When neutral V(Zr) in HfZrSe₄ [P-3m1, #164] (24-atom host supercell) is calculated with LDA (remark: doubtful), the cell spin magnetic moment is 0.002 Bohr magnetons and the largest local magnetic moment (spin contribution) is 0.000 Bohr magnetons.
When neutral V(Na) in NaNCO [R3m, #160] (52-atom host supercell) is calculated with PBE, the cell spin magnetic moment is 1 Bohr magnetons and the largest local magnetic moment (spin contribution) is 0.035 Bohr magnetons.
When Cl substituting for O in MnO [R-3m] (1 in 14) is calculated with r²SCAN (remark: doubtful), the cell spin magnetic moment is 0.001 Bohr magnetons and the largest local magnetic moment (spin contribution) is 4.183 Bohr magnetons.
We ran LDA on neutral V(Mo) (next to 3 S and 3 Te) in W₂Mo₂S₇Te [P3m1, #156] (36-atom host supercell) (remark: doubtful) and found that its cell spin magnetic moment is 0.237 Bohr magnetons and its largest local magnetic moment (spin contribution) is 0.064 Bohr magnetons.
We ran PBEsol on Mo(Te) in cesium tellurium chloride [Fm-3m, #225] (1 out of 4) and found that its cell spin magnetic moment is 2 Bohr magnetons and its largest local magnetic moment (spin contribution) is 1.866 Bohr magnetons.
When a neutral K vacancy in K2PtCl4 [P4/mmm] (28-atom cell) is calculated with PBEsol, the cell spin magnetic moment is 1 Bohr magnetons and the largest local magnetic moment (spin contribution) is 0.122 Bohr magnetons.
When neutral V(C) in Sn₃SiC₄ [P-43m, #215] (32-atom host supercell) is calculated with PBEsol (remark: doubtful: the moment doesn't fit the electron count, so bands are partly filled on this k-mesh), the cell spin magnetic moment is 0.665 Bohr magnetons and the largest local magnetic moment (spin contribution) is 0.093 Bohr magnetons.
We ran PBE on neutral V(Ga) in a sheet of gallium(II) sulfide (36-atom host supercell) and found that its cell spin magnetic moment is 1 Bohr magnetons and its largest local magnetic moment (spin contribution) is 0.141 Bohr magnetons.
When neutral Asᵢ in Ga₅Al₂As₇ [Cm, #8] (42-atom host supercell) is calculated with PBEsol (remark: doubtful), the cell spin magnetic moment is 0.334 Bohr magnetons and the largest local magnetic moment (spin contribution) is 0.052 Bohr magnetons.
We ran PBE on a neutral Se-on-Ga antisite (next to 1 Al, 2 S and 1 Se) in a sheet of AlGa5Se3S3 (36-atom cell) and found that its cell spin magnetic moment is 1 Bohr magnetons and its largest local magnetic moment (spin contribution) is 0.126 Bohr magnetons.
We ran PBE on Hf(Y) in Y₂CaSe₄ [I4₁/amd, #141] (1 out of 8) (remark: doubtful: the moment doesn't fit the electron count, so bands are partly filled on this k-mesh) and found that its cell spin magnetic moment is 0.668 Bohr magnetons and its largest local magnetic moment (spin contribution) is 0.219 Bohr magnetons.
When neutral Co(Ni) in IrCo₂NiAl₄ [Pmm2, #25] (32-atom host supercell) is calculated with PBEsol (remark: doubtful), the cell spin magnetic moment is 2.141 Bohr magnetons.